gas-phase reaction Cu(acnac) → Cu + acnac, acnac: 4-methylamino-3-penten-2-onato; a collision-limit estimate on PBE0-D3(BJ) (remark: not checked against measurements); log10 of an upper bound on the high-pressure rate constant in s⁻¹ (200 °C) -17.6; log10 of an upper bound on the high-pressure rate constant in s⁻¹ (300 °C) -11.5; log10 of an upper bound on the high-pressure rate constant in s⁻¹ (400 °C) -7.2
gas-phase reaction Rh(Me-amd)(CO)2 → Rh(Me-amd)(CO) + CO, Me-amd: N,N'-dimethylacetamidinato; a collision-limit estimate on PBE0-D3(BJ) (remark: not checked against measurements); log10 of an upper bound on the high-pressure rate constant in s⁻¹ (200 °C) -6.7; log10 of an upper bound on the high-pressure rate constant in s⁻¹ (300 °C) -2.4; log10 of an upper bound on the high-pressure rate constant in s⁻¹ (400 °C) 0.6